formula, symmetry, case, method, result
Y2Pt2In, Immm, -, r²SCAN, lowest optical phonon at the zone centre (negative if imaginary) 70.79 cm⁻¹
tetragonal MgCu₂GeSe₄, No. 121, +3% uniaxial deformation along [001], PET-OMat-S (machine-learned potential), lowest optical phonon at the zone centre (negative if imaginary) 57.55 cm⁻¹
orthorhombic CaAgGa₂Si, No. 44, -, PBEsol, lowest optical phonon at the zone centre (negative if imaginary) 54.98 cm⁻¹; electron-phonon coupling constant λ 0.324; electrons' mean free path at 300 K 13.30 nm
Y2TeSe3, P-4m2, -, LDA, lowest optical phonon at the zone centre (negative if imaginary) 68.71 cm⁻¹